First-principles data

Compound & Case & Theory & Remark & Result \\
\hline
formation of Ru(acac)* and CH$_3$C(O)CHC(CH$_2$)O* from the adsorbed acetylacetonato complex Ru(CH$_3$C(O)CHC(CH$_2$)O)(acac) on Ru(10$\bar{1}$1) & acac: acetylacetonate & r2SCAN+rVV10//rev-vdW-DF2 & the same calculation in rev-vdW-DF2 missed its lab check & forward activation barrier from the adsorbed reactant 1.60 eV \\
C$_2$H$_4$(ads) → CH$_2$CH(ads) + H(ads) on Mo(110) at an O precoverage of 8.0 nm⁻² & A = 1.12 nm² & rev-vdW-DF2 & this method missed its lab check on clean surfaces' barriers; the layer rearranges into a higher form than its reference, and a lower one may exist & forward activation barrier from the adsorbed reactant 0.74 eV; reverse activation barrier from the separately adsorbed products 0.63 eV; transition-state destabilisation relative to the clean surface, both energies referenced to the gas (positive = less stable) 0.81 eV \\